Computed values

Na$_{2}$NpN$_{3}$ (C2/m)
functional: HSE06
calculated E$_{g}$^dir: 2.14 eV
calculated E$_{g}$^SOC: 1.63 eV
calculated minimum direct band gap with spin-orbit coupling: 1.67 eV

InGeS$_{3}$ (C2/m)
functional: HSE06
calculated E$_{g}$^dir: 1.71 eV
calculated E$_{g}$^SOC: 1.41 eV